DFT results

ordered Rb0.25Na0.75CaCl3 (space group Im-3) by r2SCAN+rVV10 → VB1–VB2 splitting 0.00 eV